r2SCAN meta-GGA gives TiSiO4 (Cmmm) (remark: doubtful) a mean lattice thermal conductivity at 300 K of 26.05 W/(m K) and a mean lattice thermal conductivity at 300 K with a single isotope of each element of 26.28 W/(m K). PET-OMat-S (machine-learned potential) predicts that MgZn2Se2Te (Imm2) has a mean lattice thermal conductivity at 300 K of 8.203 W/(m K) and a mean lattice thermal conductivity at 300 K with a single isotope of each element of 8.524 W/(m K). PET-MAD-S 1.6 (machine-learned potential) predicts that B3PAsSb (Imm2) (at 6 GPa) has a mean lattice thermal conductivity at 300 K of 214.6 W/(m K) and a mean lattice thermal conductivity at 300 K with a single isotope of each element of 254.8 W/(m K). As measured, Al0.5Ga0.5As (alloy, F-43m) at ambient pressure has a thermal conductivity of 11 W/(m K) (alloy). PET-OMAD-S (machine-learned potential) gives CuPt-ordered GaAlAs2 (R3m) (at 2 GPa) a mean lattice thermal conductivity at 300 K of 32.36 W/(m K), a lattice thermal conductivity across the c axis at 300 K of 33.09 W/(m K), a lattice thermal conductivity along the c axis at 300 K of 30.91 W/(m K) and a mean lattice thermal conductivity at 300 K with a single isotope of each element of 32.73 W/(m K). r2SCAN meta-GGA gives YSc2InN4 (Pmmm) (remark: doubtful) a mean lattice thermal conductivity at 300 K of 6.636 W/(m K) and a mean lattice thermal conductivity at 300 K with a single isotope of each element of 6.638 W/(m K). PET-OMat-S (machine-learned potential) predicts that CdZnO2 (Pmc21) has a mean lattice thermal conductivity at 300 K of 10.62 W/(m K) and a mean lattice thermal conductivity at 300 K with a single isotope of each element of 11.15 W/(m K). r2SCAN meta-GGA predicts that InGaN2 (R-3m) has a mean lattice thermal conductivity at 300 K of 6.315 W/(m K), a lattice thermal conductivity across the c axis at 300 K of 5.808 W/(m K), a lattice thermal conductivity along the c axis at 300 K of 7.328 W/(m K) and a mean lattice thermal conductivity at 300 K with a single isotope of each element of 6.328 W/(m K). PET-MAD-S 1.6 (machine-learned potential) gives lanthanum fluoroselenide (P6_3/mmc) a mean lattice thermal conductivity at 300 K of 4.403 W/(m K), a lattice thermal conductivity across the c axis at 300 K of 4.637 W/(m K), a lattice thermal conductivity along the c axis at 300 K of 3.936 W/(m K) and a mean lattice thermal conductivity at 300 K with a single isotope of each element of 4.495 W/(m K). DFT (PBEsol) gives Ga2AsBi (R3m) (remark: doubtful; metallic, and in good metals electrons carry most of the heat; the lattice part leaves out scattering by electrons, so may be too high) a mean lattice thermal conductivity at 300 K of 8.394 W/(m K), a lattice thermal conductivity along the c axis at 300 K of 6.901 W/(m K) and a mean lattice thermal conductivity at 300 K with a single isotope of each element of 8.446 W/(m K). DFT (PBEsol) predicts that CuAu-ordered InGaP2 (P-4m2) (remark: doubtful: two programs disagree under PBEsol) has a mean lattice thermal conductivity at 300 K of 56.03 W/(m K) and a mean lattice thermal conductivity at 300 K with a single isotope of each element of 58.11 W/(m K). PET-MAD-S 1.6 (machine-learned potential) gives B2AsP (P3m1) (superlattice with 2/2 periodicity) a mean lattice thermal conductivity at 300 K of 298.3 W/(m K), a lattice thermal conductivity across the c axis at 300 K of 378.8 W/(m K), a lattice thermal conductivity along the c axis at 300 K of 137.2 W/(m K) and a mean lattice thermal conductivity at 300 K with a single isotope of each element of 315.8 W/(m K). DFT (PBEsol) gives Cd3Hg2S3Se2 (R3m) (remark: doubtful) a mean lattice thermal conductivity at 300 K of 1.584 W/(m K), a lattice thermal conductivity along the c axis at 300 K of 0.850 W/(m K) and a mean lattice thermal conductivity at 300 K with a single isotope of each element of 1.605 W/(m K).